Computed values

crystal & system & functional & remark & initial-state chemical shift of the carbon 1s binding energy for one atom 2.0 Å from the centre of the defect, referenced to the perfect lattice [eV] & initial-state contribution to the C 1s XPS binding-energy shift from the pristine crystal, averaged over 2 atoms 2.2 Å from the defect centre [eV] & initial-state chemical shift of the carbon 1s binding energy for one atom 2.3 Å from the centre of the defect, referenced to the perfect lattice [eV] & initial-state chemical shift of the silicon 2p binding energy for one atom 2.9 Å from the centre of the defect, referenced to the perfect lattice [eV] & initial-state contribution to the Si 2p XPS binding-energy shift from the pristine crystal, averaged over 2 atoms 3.1 Å from the defect centre [eV] & initial-state Si 2p BE shift vs. pristine bulk (one atom at 3.2 Å from the defect center, lower-valued of 2 distinct environments there) [eV] \\
\hline
4H-silicon carbide & fluorine–aluminum complex (F$_\text{i}$–Al$_\text{Si}$), 4H, q = 0, Si site (4 × C at 1.88–1.89 Å) & r2SCAN & such values missed their lab check & -0.96 & -0.77 & 1.82 & -0.12 & 0.04 & -0.21 \\